Computed values

Ba2SrAu (space group Cmcm) was studied in DFT-r2SCAN, where its DOS at the Fermi level equals 0.94 per eV per atom.
Fr$_3$Sb (space group No. 194) was studied in r2SCAN+rVV10, where its DOS at the Fermi level equals 0.071 per eV per atom.
Within DFT-r2SCAN, VRu$_3$P$_2$ (space group No. 26) is found to have a DOS at the Fermi level of 0.26 per eV per atom.
CsCl-type PdIn was studied in DFT-r2SCAN, where its DOS at the Fermi level equals 0.31 per eV per atom.
VFeAs2 (space group Pmn2_1) was studied in DFT-r2SCAN, where its DOS at the Fermi level equals 0.25 per eV per atom.
Y$_2$Mn$_5$B$_4$ (space group No. 69) was studied in DFT-r2SCAN, where its DOS at the Fermi level equals 0.41 per eV per atom.
Hf2AuC (space group Cmcm) was studied in DFT-r2SCAN, where its DOS at the Fermi level equals 0.50 per eV per atom.
FeCo$_3$Ga$_2$ (space group No. 123) was studied in DFT-r2SCAN, where its DOS at the Fermi level equals 0.34 per eV per atom.
NiRu3Sb12 (space group R-3) was studied in r2SCAN+rVV10, where its DOS at the Fermi level equals 0.64 per eV per atom.
Zr5Ru4Pt (space group P4/mmm) was studied in DFT-r2SCAN, where its DOS at the Fermi level equals 0.61 per eV per atom.
Fe$_2$Pt (space group No. 141) was studied in DFT-r2SCAN, where its DOS at the Fermi level equals 0.64 per eV per atom.
Ag2Au8Al (space group C2/m) was studied in DFT-r2SCAN, where its DOS at the Fermi level equals 0.27 per eV per atom.
V$_5$Fe$_6$Ga (space group No. 71) was studied in DFT-r2SCAN, where its DOS at the Fermi level equals 0.98 per eV per atom.
Within DFT-r2SCAN, Na$_3$Mn$_2$PuSe$_6$ (space group No. 12) is found to have a DOS at the Fermi level of 0.28 per eV per atom.
Within r2SCAN+rVV10, Ba3CaPt2 (space group C2/m) is found to have a DOS at the Fermi level of 0.43 per eV per atom.
Within DFT-r2SCAN, HfTiBiP (space group No. 164) is found to have a DOS at the Fermi level of 0.29 per eV per atom.
LaMg$_5$In$_7$ (space group No. 44) was studied in DFT-r2SCAN, where its DOS at the Fermi level equals 0.38 per eV per atom.
Within DFT-r2SCAN, Sr$_3$Pt$_2$Sn$_7$ (space group No. 65) is found to have a DOS at the Fermi level of 0.48 per eV per atom.
La4YS5 (space group I4/m) was studied in DFT-r2SCAN, where its DOS at the Fermi level equals 0.56 per eV per atom.
Within DFT-r2SCAN, Ni2ZnGa4 (space group R-3m) is found to have a DOS at the Fermi level of 0.40 per eV per atom.
Sc$_3$In$_2$Te$_6$ (space group No. 12) was studied in r2SCAN+rVV10, where its DOS at the Fermi level equals 0.29 per eV per atom.
NbPt$_8$ (space group No. 139) was studied in DFT-r2SCAN, where its DOS at the Fermi level equals 0.87 per eV per atom.
Mg$_2$TiPd$_3$ (space group No. 123) was studied in DFT-r2SCAN, where its DOS at the Fermi level equals 0.70 per eV per atom.
Within DFT-r2SCAN, ScMn$_3$Rh$_4$ (space group No. 229) is found to have a DOS at the Fermi level of 0.66 per eV per atom.
LaYBiAs (space group No. 160) was studied in r2SCAN+rVV10, where its DOS at the Fermi level equals 0.11 per eV per atom.
RbHgZnF6 (space group C2/m) was studied in DFT-r2SCAN, where its DOS at the Fermi level equals 0.27 per eV per atom.
Within DFT-r2SCAN, BaRh$_2$AsP (space group No. 63) is found to have a DOS at the Fermi level of 0.42 per eV per atom.
Within DFT-r2SCAN, La$_8$Ge$_5$Se (space group No. 82) is found to have a DOS at the Fermi level of 0.72 per eV per atom.
Co$_3$W(PO$_4$)$_6$ (space group No. 1) was studied in r2SCAN+U, where its DOS at the Fermi level equals 0.18 per eV per atom.
Ba$_6$As$_2$PO (space group No. 14) was studied in r2SCAN+rVV10, where its DOS at the Fermi level equals 0.32 per eV per atom.
Within DFT-r2SCAN, FeCuZn$_4$ (space group No. 65) is found to have a DOS at the Fermi level of 0.30 per eV per atom.
Within DFT-r2SCAN, Cu$_{13}$P$_2$ (space group No. 2) is found to have a DOS at the Fermi level of 0.23 per eV per atom.